formula & space group & method & bulk modulus [GPa] \\
\hline
La-Sn-Bi compound La$_4$SnBi$_2$ & I$\bar{4}$2d & GGA-PBEsol & 54 \\
SrCa2WN4 & Pbca & r²SCAN & 79 \\
calcium copper germanide Ca$_2$CuGe$_2$ & C2/m & r²SCAN & 61 \\
Li-Mg-Al compound Li$_{12}$Mg$_6$Al & R$\bar{3}$ & r2SCAN+rVV10 & 21 \\
La-Cu-Ga compound La$_2$CuGa & Pmmn & r²SCAN & 43 \\
Ta-W compound TaW$_7$ & P4/mmm & r2SCAN+rVV10 & 313 \\
GaSbO4 & P21/c & r²SCAN & 205 \\
thulium tantalum germanide Tm$_2$Ta$_3$Ge$_4$ & P2$_1$/c & r²SCAN & 150 \\